Computed values

BaSrSn [P4/nmm], lattice fixed to that of BaCaSn
functional: r2SCAN meta-GGA
remark: doubtful: the gap is so narrow that the bands may be crossed or inverted
computed smallest valence-to-conduction band gap at the same k-point: 0.114 eV

CdZnTe₂ [P3m1]
functional: r2SCAN+D4
computed smallest valence-to-conduction band gap at the same k-point: 1.295 eV

half-Heusler TaIrGe
functional: B3PW91
computed smallest valence-to-conduction band gap at the same k-point: 2.894 eV

K2NiF4-type Ca2SiO4 [I4/mmm], +2.4% uniaxial strain along [110], other dimensions held
functional: B3PW91
computed smallest valence-to-conduction band gap at the same k-point: 7.183 eV

RbKH₂ [R3m]
functional: AM05
computed smallest valence-to-conduction band gap at the same k-point: 3.109 eV

chalcopyrite zinc silicon nitride, under biaxial strain of +1% in the (110) plane
functional: DFT-LDA
computed smallest valence-to-conduction band gap at the same k-point: 3.389 eV

SrSnS₃ [R-3c], lattice fixed to that of BaSnS₃
functional: MGGAC
computed smallest valence-to-conduction band gap at the same k-point: 0.886 eV

YSc₃O₈ [Cm], under biaxial strain of +0.8% in the (010) plane
functional: HSE06 hybrid DFT
computed smallest valence-to-conduction band gap at the same k-point: 5.500 eV